DFT results

VTi3Si8 (C222), -2% isotropic strain within the (001) plane; PBEsol; maximum distance from Ti to its first-shell neighbors 2.721 Å; strain perpendicular to the (001) plane 0.722 %
WTaTiN3 (Pm), at 3 GPa; r2SCAN; maximum distance from Ti to its first-shell neighbors 2.204 Å; volume strain εV -0.847 %
Ti8Si5Ge3 (P2/m), +1.5% biaxial strain in the (001) plane; PBEsol; maximum distance from Ti to its first-shell neighbors 3.042 Å; strain perpendicular to the (001) plane -1.524 %
α-TiNBr (Pmmn); PBE+D3(BJ); maximum distance from Ti to its first-shell neighbors 2.006 Å
C54 TiSi2 (Fddd), -2% uniaxial strain along [001]; PBEsol; maximum distance from Ti to its first-shell neighbors 2.752 Å; mean transverse strain ε_trans 0.308 %
Ba2SrTi3O9 (Amm2), +1.6% biaxial strain in the (001) plane; PBEsol; maximum distance from Ti to its first-shell neighbors 2.134 Å; strain perpendicular to the (001) plane -0.854 %
MoNb2Ti2N5 (Cm), +1.2% isotropic strain within the (001) plane; PBEsol; maximum distance from Ti to its first-shell neighbors 2.169 Å; strain perpendicular to the (001) plane -0.904 %
TiHfCSi (Pmn2_1), +2.4% isotropic strain within the (001) plane; PBEsol; maximum distance from Ti to its first-shell neighbors 2.704 Å; strain perpendicular to the (001) plane 0.072 %
V2Ti2Si3Ge (Pm), +1.2% [100] uniaxial strain; r2SCAN; maximum distance from Ti to its first-shell neighbors 2.814 Å; mean transverse strain ε_trans -0.301 %
NbTi2Zr2N5 (C2/m), -3% isotropic strain within the (001) plane; r2SCAN; maximum distance from Ti to its first-shell neighbors 2.176 Å; strain perpendicular to the (001) plane 2.219 %
Al2Ti (Cmmm), -3.6% isotropic strain within the (001) plane; PBE; maximum distance from Ti to its first-shell neighbors 2.873 Å; strain perpendicular to the (001) plane 2.632 %
WTi (Cmmm), -3% [010] uniaxial strain; PBEsol; maximum distance from Ti to its first-shell neighbors 2.743 Å; mean transverse strain ε_trans 1.109 %
Sr3SnTi2O9 (Cmmm), +2.4% biaxial strain in the (001) plane; PBEsol; maximum distance from Ti to its first-shell neighbors 2.012 Å; strain perpendicular to the (001) plane -1.319 %
TiSiO4 (Cmmm), +1% biaxial strain in the (001) plane; PBE; maximum distance from Ti to its first-shell neighbors 2.047 Å; strain perpendicular to the (001) plane -0.542 %
TiZrBa2O6 (Pmm2), +1% isotropic strain within the (010) plane; PBE; maximum distance from Ti to its first-shell neighbors 2.098 Å; strain perpendicular to the (010) plane -0.625 %
Ti4NbZr3Si8 (Pmm2), +1.6% isotropic strain within the (010) plane; PBE; maximum distance from Ti to its first-shell neighbors 3.036 Å; strain perpendicular to the (010) plane -1.586 %
RuTiO4 (P2_1/c), at 2.5 GPa; PBEsol; maximum distance from Ti to its first-shell neighbors 2.033 Å; volume strain εV -0.889 %
TiZrHf2Si4 (Pm), +1.5% isotropic strain within the (001) plane; r2SCAN; maximum distance from Ti to its first-shell neighbors 2.825 Å; strain perpendicular to the (001) plane -1.183 %
TiB (Pnma), +2% biaxial strain in the (001) plane; PBEsol; maximum distance from Ti to its first-shell neighbors 2.512 Å; strain perpendicular to the (001) plane -0.762 %
HfTi2CrN4 (Pmmm), -2% isotropic strain within the (001) plane; PBEsol; maximum distance from Ti to its first-shell neighbors 2.183 Å; strain perpendicular to the (001) plane 1.332 %
Pb2SnTiS6 (Amm2), at 1 GPa; PBEsol; maximum distance from Ti to its first-shell neighbors 2.320 Å; volume strain εV -5.104 %
TiWSi4 (F222), +0.8% biaxial strain in the (001) plane; PBEsol; maximum distance from Ti to its first-shell neighbors 3.187 Å; strain perpendicular to the (001) plane -0.485 %
TiSO5 (Pnma); PBEsol; maximum distance from Ti to its first-shell neighbors 2.102 Å
PtTiZr2Si4 (Pm), -3% isotropic strain within the (001) plane; r2SCAN; maximum distance from Ti to its first-shell neighbors 3.188 Å; strain perpendicular to the (001) plane 4.006 %
Ti2ZrHfGe4Si4 (C222), +1.5% [010] uniaxial strain; r2SCAN; maximum distance from Ti to its first-shell neighbors 2.961 Å; mean transverse strain ε_trans -0.245 %
NiTi2HfSi4 (Pm), -3% isotropic strain within the (010) plane; PBEsol; maximum distance from Ti to its first-shell neighbors 2.954 Å; strain perpendicular to the (010) plane 3.120 %
zirconium titanate (Cmmm), -0.5% isotropic strain within the (001) plane; PBEsol; maximum distance from Ti to its first-shell neighbors 1.993 Å; strain perpendicular to the (001) plane 0.348 %
TiHf3O8 (Immm), -1.5% [100] uniaxial strain; PBEsol; maximum distance from Ti to its first-shell neighbors 2.015 Å; mean transverse strain ε_trans 0.488 %
Ti2W5 (Fmmm), -1% uniaxial strain along [100]; PBEsol; maximum distance from Ti to its first-shell neighbors 2.735 Å; mean transverse strain ε_trans 0.306 %
Ni2Ti2GeSi3 (Pm), +1% isotropic strain within the (001) plane; PBE; maximum distance from Ti to its first-shell neighbors 3.088 Å; strain perpendicular to the (001) plane -0.875 %
lead(II) titanate (Amm2), +1% isotropic strain within the (001) plane; PBE; maximum distance from Ti to its first-shell neighbors 2.001 Å; strain perpendicular to the (001) plane -0.655 %
Ga8TaTi4Sc (C2/m), -1% [001] uniaxial strain; PBE; maximum distance from Ti to its first-shell neighbors 2.746 Å; mean transverse strain ε_trans 0.270 %